Computed values

formula, space group, theory, result
PbSi7, P3m1, r2SCAN, theoretical density 3.789 g/cm^3; mean nearest-neighbour distance 2.394 Å; unit-cell parameter a 3.940 Å; c-axis lattice parameter 13.17 Å; mean bond length between the Pb site and its 4 nearest neighbours 2.585 Å
MgZnS2, Cm, r2SCAN, theoretical density 3.027 g/cm^3; mean nearest-neighbour distance 2.365 Å; unit-cell parameter a 12.96 Å; lattice parameter b 3.900 Å; c-axis lattice parameter 6.781 Å; conventional unit cell angle β 99.90 deg
monoclinic Cs6H4IBr, No. 12, r2SCAN, theoretical density 3.548 g/cm^3; mean nearest-neighbour distance 3.312 Å; unit-cell parameter a 25.05 Å; lattice parameter b 4.802 Å; c-axis lattice parameter 8.313 Å; conventional unit cell angle β 109.3 deg
tetragonal Zr4N3, No. 139, r2SCAN, theoretical density 6.967 g/cm^3; mean nearest-neighbour distance 2.249 Å; unit-cell parameter a 4.579 Å; c-axis lattice parameter 9.252 Å; average distance from the Zr site to its first coordination shell 2.285 Å
monoclinic Au2SiSe3, No. 9, HSE06, theoretical density 7.043 g/cm^3; mean nearest-neighbour distance 2.343 Å; unit-cell parameter a 7.237 Å; lattice parameter b 12.86 Å; c-axis lattice parameter 6.709 Å; conventional unit cell angle β 95.44 deg
cubic W3Ir, No. 223, r2SCAN, theoretical density 19.78 g/cm^3; mean nearest-neighbour distance 2.573 Å; unit-cell parameter a 4.998 Å; mean bond length between the W site and its 14 nearest neighbours 2.904 Å
AsPO2F6, P-1, r2SCAN+D3(BJ), theoretical density 3.258 g/cm^3; mean nearest-neighbour distance 1.609 Å; unit-cell parameter a 5.418 Å; lattice parameter b 6.953 Å; c-axis lattice parameter 7.085 Å; mean bond length between the As site and its 6 nearest neighbours 1.769 Å
CuSnSb, Pmn21, r2SCAN, theoretical density 7.402 g/cm^3; mean nearest-neighbour distance 2.593 Å; unit-cell parameter a 4.019 Å; lattice parameter b 5.151 Å; c-axis lattice parameter 6.588 Å; mean bond length between the Cu site and its 6 nearest neighbours 2.638 Å
rhombohedral ordered Al0.25Ga0.75Sb0.75P0.25, No. 160, r2SCAN, theoretical density 4.931 g/cm^3; mean nearest-neighbour distance 2.513 Å; unit-cell parameter a 8.442 Å; c-axis lattice parameter 10.35 Å; average nearest-neighbor distance around Ga (CN = 4) 2.587 Å; average nearest-neighbor distance around Al (CN = 4) 2.592 Å
Al4BP5, R3m, r2SCAN, theoretical density 2.409 g/cm^3; mean nearest-neighbour distance 2.250 Å; unit-cell parameter a 3.752 Å; c-axis lattice parameter 46.40 Å; average distance from the P site to its first coordination shell 2.303 Å
trigonal ordered GeTe1.75Se0.25, No. 156, PBEsol, theoretical density 6.721 g/cm^3; mean nearest-neighbour distance 2.795 Å; unit-cell parameter a 8.102 Å; c-axis lattice parameter 5.488 Å; average nearest-neighbor distance around Te (CN = 6) 3.046 Å; average nearest-neighbor distance around Se (CN = 6) 2.976 Å
GaIn3BAs5, Cm, r2SCAN, theoretical density 5.562 g/cm^3; mean nearest-neighbour distance 2.371 Å; unit-cell parameter a 13.50 Å; lattice parameter b 4.043 Å; c-axis lattice parameter 9.971 Å; conventional unit cell angle β 118.7 deg
hexagonal HgMoN2, No. 186, PBEsol, theoretical density 11.01 g/cm^3; mean nearest-neighbour distance 2.098 Å; unit-cell parameter a 2.950 Å; c-axis lattice parameter 12.99 Å; mean bond length between the Hg site and its 4 nearest neighbours 2.489 Å
tetragonal LaPdGa3, No. 107, r2SCAN, theoretical density 7.537 g/cm^3; mean nearest-neighbour distance 2.641 Å; unit-cell parameter a 4.356 Å; c-axis lattice parameter 10.56 Å; mean bond length between the Pd site and its 5 nearest neighbours 2.498 Å
MgZn4S3Te2, Imm2, HSE06, theoretical density 4.410 g/cm^3; mean nearest-neighbour distance 2.449 Å; unit-cell parameter a 4.070 Å; lattice parameter b 4.098 Å; c-axis lattice parameter 28.77 Å; mean bond length between the Mg site and its 4 nearest neighbours 2.599 Å
monoclinic Li2LaBiS4, No. 10, r2SCAN, theoretical density 4.545 g/cm^3; mean nearest-neighbour distance 2.786 Å; unit-cell parameter a 6.691 Å; lattice parameter b 4.065 Å; c-axis lattice parameter 7.025 Å; conventional unit cell angle β 110.5 deg